lone Zr in HfO2, 4 nm on 1.4 nm of SiO2
functional: DFT (PBEsol)
equivalent oxide thickness (EOT): 2.30 nm